DFT results

| Formula | Symmetry | Case | Method | Remark | Result |
|---|---|---|---|---|---|
| SrCo₂GeP | Cm | - | DFT-r2SCAN | - | density of electronic states g(E) within roughly 0.4 eV on either side of the Fermi level 0.522 states/eV per atom; spin polarisation near the Fermi level 26.98 %; highest spin moment of any atom 0.600 μB |
| CaLa3Au2Si2 | P1 | - | r2SCAN+rVV10 | - | density of electronic states g(E) within roughly 0.4 eV on either side of the Fermi level 0.688 states/eV per atom |
| Ti₅CrMn₆ | Immm | - | DFT-PBEsol | - | density of electronic states g(E) within roughly 0.4 eV on either side of the Fermi level 0.933 states/eV per atom |
| Sn₂Ge₂Pb₃ | R3m | - | DFT-r2SCAN | - | density of electronic states g(E) within roughly 0.4 eV on either side of the Fermi level 0.196 states/eV per atom |
| Si₃GeSn₂ | P3m1 | (0001) plane strained biaxially by -1% | LAK | - | density of electronic states g(E) within roughly 0.4 eV on either side of the Fermi level 0.136 states/eV per atom |
| T1-pentamolybdenum trisilicide | - | +1.5% axial strain in the [110] direction | DFT-PBEsol | - | density of electronic states g(E) within roughly 0.4 eV on either side of the Fermi level 0.653 states/eV per atom; energy relative to the unstrained structure 3.499 meV atom⁻¹; axial stress under uniaxial loading (tensile positive) 5.355 GPa |
| ScPdGa | Pnma | - | WC+SOC | - | density of electronic states g(E) within roughly 0.4 eV on either side of the Fermi level 0.543 states/eV per atom |
| In₄Al₂N₃Sb₃ | P3m1 | external pressure of 1 GPa | SCAN | - | density of electronic states g(E) within roughly 0.4 eV on either side of the Fermi level 0.337 states/eV per atom |
| NbMo3Se7Te | P3m1 | +2% biaxial strain in the (0001) plane | r2SCAN-L | doubtful: the average over energy may be far from the value at the Fermi level itself, and can even change the other way | density of electronic states g(E) within roughly 0.4 eV on either side of the Fermi level 0.254 states/eV per atom |
| HfWN₂ | P6̄ | - | LAK | - | density of electronic states g(E) within roughly 0.4 eV on either side of the Fermi level 0.149 states/eV per atom |
| NbSi₇C₈ | P3m1 | - | DFT-r2SCAN | - | density of electronic states g(E) within roughly 0.4 eV on either side of the Fermi level 0.116 states/eV per atom |
| VTi₅C₆ | C2/m | (100) plane strained biaxially by +1.5% | SCAN | - | density of electronic states g(E) within roughly 0.4 eV on either side of the Fermi level 0.248 states/eV per atom |
| Al₃B₃N₄As₂ | P3m1 | using the Al₃B₃N₄P₂ cell parameters | rev-vdW-DF2 | doubtful: the average over energy may be far from the value at the Fermi level itself, and can even change the other way | density of electronic states g(E) within roughly 0.4 eV on either side of the Fermi level 0.091 states/eV per atom |
| RhAgP₂O₈ | C2/m | (001) plane strained biaxially by +3% | MS-PBEl | - | density of electronic states g(E) within roughly 0.4 eV on either side of the Fermi level 0.446 states/eV per atom; spin polarisation near the Fermi level -16.26 %; highest spin moment of any atom 0.356 μB |
| silicon diphosphide | Pa3̄ | using the GeP₂ cell parameters | HSEsol | - | density of electronic states g(E) within roughly 0.4 eV on either side of the Fermi level 0.107 states/eV per atom |
| MnPtNi₂N | P4/mmm | parallel spin alignment | N12 | - | density of electronic states g(E) within roughly 0.4 eV on either side of the Fermi level 0.968 states/eV per atom; spin polarisation near the Fermi level 3.40 %; highest spin moment of any atom 2.730 μB |
| CaY2Au2AgIn3 | Amm2 | - | DFT-PBEsol | - | density of electronic states g(E) within roughly 0.4 eV on either side of the Fermi level 0.461 states/eV per atom |
| W₂Te | C2/m | - | MVS | - | density of electronic states g(E) within roughly 0.4 eV on either side of the Fermi level 0.482 states/eV per atom |
| NbSn₃S₂Se₆ | P3m1 | - | r2SCAN+rVV10 | - | density of electronic states g(E) within roughly 0.4 eV on either side of the Fermi level 0.213 states/eV per atom |
| Co₉ZnGa₂ | P4/mmm | using the Cu₉ZnGa₂ cell parameters | DFT-PBEsol | - | density of electronic states g(E) within roughly 0.4 eV on either side of the Fermi level 1.486 states/eV per atom; spin polarisation near the Fermi level -81.55 %; highest spin moment of any atom 1.614 μB |
| TiRuAl | Amm2 | -3% axial strain in the [001] direction | DFT-PBEsol | - | density of electronic states g(E) within roughly 0.4 eV on either side of the Fermi level 1.027 states/eV per atom; energy relative to the unstrained structure 8.998 meV atom⁻¹; axial stress under uniaxial loading (tensile positive) -6.198 GPa |
| NiSi2P3 | Cc | - | r2SCAN+rVV10 | - | density of electronic states g(E) within roughly 0.4 eV on either side of the Fermi level 0.352 states/eV per atom |
| Ti₃TaC₃ | Cmcm | - | revTPSS | - | density of electronic states g(E) within roughly 0.4 eV on either side of the Fermi level 0.361 states/eV per atom |
| TiMoGe | Pnma | - | DFT-PBEsol | - | density of electronic states g(E) within roughly 0.4 eV on either side of the Fermi level 0.550 states/eV per atom |
| PuPd₂Si₂ | I4/mmm | (110) plane strained biaxially by +1.6% | DFT-HSE06 | - | density of electronic states g(E) within roughly 0.4 eV on either side of the Fermi level 0.448 states/eV per atom |
| Ag₂NiGeSe₄ | I4̄ | ferromagnetic (110) sheets with alternating magnetization | DFT-PBEsol | - | density of electronic states g(E) within roughly 0.4 eV on either side of the Fermi level 0.623 states/eV per atom; spin polarisation near the Fermi level -5.03 %; highest spin moment of any atom 0.198 μB; E − E(FM start) -3.80 meV per Ni atom |
| Ti₅Al₁₁ | P4mm | +1.2% axial strain in the [110] direction | SCAN | - | density of electronic states g(E) within roughly 0.4 eV on either side of the Fermi level 0.442 states/eV per atom |
| Ta₆NbWC₄N₄ | Fmm2 | - | HSE12 | - | density of electronic states g(E) within roughly 0.4 eV on either side of the Fermi level 0.313 states/eV per atom |
| Hf₄AlC₃ | P6₃/mmc | ε_biax = +1% in the (112̄0) plane, all other strains zero | DFT-PBEsol | - | density of electronic states g(E) within roughly 0.4 eV on either side of the Fermi level 0.228 states/eV per atom; energy relative to the unstrained structure 3.404 meV atom⁻¹; avg. in-plane stress (+ = tension) 4.182 GPa |
| diyttrium tricarbide | I4̄3d | uniaxial ε_[001] = +2.4%, ε_⊥ = 0 | DFT-r2SCAN | - | density of electronic states g(E) within roughly 0.4 eV on either side of the Fermi level 0.339 states/eV per atom; energy relative to the unstrained structure 5.829 meV atom⁻¹; axial stress under uniaxial loading (tensile positive) 5.499 GPa |
| ScTi₂NbO₇ | Cmcm | using the Lu₂ScNbO₇ cell parameters | optPBE-vdW | - | density of electronic states g(E) within roughly 0.4 eV on either side of the Fermi level 0.559 states/eV per atom; spin polarisation near the Fermi level 61.30 %; highest spin moment of any atom 0.739 μB |
| MoWIr6Ge8 | R3 | - | DFT (LDA) | - | density of electronic states g(E) within roughly 0.4 eV on either side of the Fermi level 0.488 states/eV per atom |